cubic OsAl [Pm-3m, #221], Os_Al-V_Al pair | PBEsol + transition-state theory with r2SCAN vibrations (remark: the same calculation in r2SCAN missed its lab check on diffusion in compounds; its lowest form is Os vacancy plus 2 × Os on Al's site; a lower path may exist) | log10 D_d (D_d in cm²/s, diffusivity of the defect itself, T = 300 °C) -30.2
surface reaction NH3_ads → NH2_ads + H_ads on Mo(110) with 8.9 × 10¹⁴ cm⁻² of preadsorbed Cl, slab cell with a surface area of 1.12 nm² | harmonic transition-state theory on RPBE//rev-vdW-DF2 (remark: the barrier may be too high, as the path starts above the reactants' lowest state) | log₁₀ of the reaction probability per gas-surface collision at 300 °C, without blocking by the layer -19.0
Si (silicon), H interstitial (H(i)), charge +1, D3d symmetry, local vibrational mode: the only one, an asymmetric Si-H-Si stretch | r2SCAN (remark: rough, as the stretch pulls hard on its neighbours) | H→D isotope shift of the defect's harmonic vibrational frequency -611.1 cm-1 | ratio of harmonic wavenumbers before and after replacing the H atom in the defect with deuterium 1.406
atomic O on mono-H-terminated Ge(110), θ = 0.74 nm⁻² | r2SCAN+rVV10 (remark: not checked against measurements; at best metastable, as a reacted form is lower in r2SCAN+rVV10; a bond of the surface opens) | adsorption energy E_ads (negative = exothermic) -4.85 eV | E_ad referenced to 0.5 O2 -2.01 eV
the gas-phase dissociative electron attachment e⁻ + HfF(OH)2 → HfF(OH) + OH⁻ | r2SCAN-D4//ωB97X-D3(BJ) (remark: not checked against measurements) | reaction threshold energy from thermochemistry at 0 K 4.05 eV
reaction AlH3(N(CH3)3)* → AlH3* + N(CH3)3* on Al-terminated RuAl(100) precovered with 14.9 Al per nm², slab cell with a surface area of 1.07 nm² | optB88-vdW//rev-vdW-DF2 (remark: the same calculation in rev-vdW-DF2 missed its lab check on clean surfaces' barriers; a bond is so stretched that an adsorbate may be little more than its pieces; an adsorbed state may be short-lived; the barrier may be far too high, as the path may not begin at the reactant's lowest pose; the layer is metastable; only an estimate, as no saddle converged) | E_TS − E_IS, with the adsorbed reactant as initial state 0.59 eV
gaseous GeCl3(NiPr2) | PBE0-D3(BJ) | shortest center-to-ligand Ge-Cl distance 2.133 Å | longest Ge-Cl bond length, centre to ligand 2.149 Å | coordination bond length Ge-N, central atom to ligand 1.789 Å | IAO charge on the central Ge 1.09 e | atoms-in-molecules (AIM) charge of the central Ge atom 2.04 e
bond scission of adsorbed CH2C(C)CH2 that gives CH2C(C)CH* and H* on ruthenium (10-11) | harmonic transition-state theory on RPBE//rev-vdW-DF2 | log₁₀ of the forward rate constant k_f (s⁻¹) at 200 °C 6.7 | log₁₀ of the forward rate constant k_f (s⁻¹) at 300 °C 7.8 | log₁₀ of the forward rate constant k_f (s⁻¹) at 400 °C 8.6 | log10 of the reverse rate coefficient in s⁻¹ per surface site at 300 °C, for unit coverages of the reacting species 6.9
rhombohedral ZnInGaO4 (indium gallium zinc oxide) [R3m, #160], Al on the Zn site (Al(Zn)), ordered host, 1×10²⁰ defects per cm³ in charge state +1, excluding free-carrier scattering | r2SCAN + T-matrix and Boltzmann transport (remark: this method missed its lab check on dopants that give free carriers; the defect's scattering is probably a little low; the real, disordered material conducts heat much less well) | 300 K lattice thermal conductivity k_⊥c 24.5 W/m·K | lattice thermal conductivity along the c axis at 300 K 18.6 W/m·K
Ta3N5 in non-crystalline form, reaction Ta-N + HF → Ta-F + H-N of one molecule with one Ta-N bond, for one 2.16 Å Ta–N linkage taken as typical, its attacked Ta having 7 bonds to N and its outgoing N bridging 4 Ta at 101°, 102° and 138° to the linkage | r2SCAN+rVV10 (remark: a learned potential made the glass; other bonds change too; the molecule falls apart with no barrier; the search may have missed a lower form) | ZPVE contribution to the reaction energy ΔE_r (w.r.t. the gas-phase reactant and guest-free glass) 0.11 eV
gaseous Rh(PF3)4, name: tetrakis(trifluorophosphine)rhodium | ωB97X-D3(BJ) | energy of zero-point vibrations 1.156 eV
α-alumina [R-3c, #167], C–H complex (C(O)–H(i)), charge 0, spin 1/2, about C1 symmetry, nucleus: Al with 5 O at 1.83 to 2.04 Å and 1 C at 2.08 Å, 2.08 Å from the atom with the most spin | r2SCAN on HSE06 geometries | ²⁷Al quadrupolar coupling constant -4.55 MHz | atomic spin population (Voronoi partitioning) 0.052 electrons
Me-amd-covered Co/Si-terminated CoSi2(110), 1.21 nm² cell, Me-amd: N,N'-dimethylacetamidinate | rev-vdW-DF2 (remark: not checked against measurements) | mean energy of formation per adspecies at a surface density of 0.8 nm⁻², relative to CH4(g), NH3(g) and H2(g) 2.67 eV | mean energy of formation per adspecies at a surface density of 1.6 nm⁻², relative to CH4(g), NH3(g) and H2(g) 2.76 eV | mean energy of formation per adspecies at a surface density of 2.5 nm⁻², relative to CH4(g), NH3(g) and H2(g) 2.85 eV | mean energy of formation per adspecies at a surface density of 3.3 nm⁻², relative to CH4(g), NH3(g) and H2(g) 3.06 eV
InP(110) (clean surface), reaction PH2C(CH3)3(g) → PHC(CH3)3* + H* (dissociative adsorption; PHC(CH3)3 goes to the In atom and H to the P atom) at two bonded surface atoms (bare In and bare P), A_cell = 1.47 nm² | r2SCAN+rVV10 | outward dipole moment of the cell at the transition state relative to the unreacted surface 0.37 e Å | Hirshfeld charge Q_Hirsh (reacting In, TS) 0.22 e | Hirshfeld charge Q_Hirsh (reacting H, TS) -0.02 e | change in the cell's outward dipole (with the products adsorbed, from the surface before the step) 0.13 e Å
(110)-oriented 180° domain boundary in polar orthorhombic ZrO2, space group Pca2_1, with the tetragonal pattern reversed and the polar layers shifted by half a cell | r2SCAN+rVV10 | l_av(Zr), domain interior 2.160 Å | mean bond length d_av of Zr in the domain-wall layer 2.186 Å | mean Zr bond length at the transition state for domain-wall motion 2.206 Å
gas-phase dissociative ionization e⁻ + Et2S → CH3CH2SCH2 + CH3⁺ + 2 e⁻, parent molecule: diethyl sulfide | PBE0-D3(BJ)//ωB97X-D3(BJ) (remark: not checked against measurements) | reaction threshold energy from thermochemistry at 0 K 13.34 eV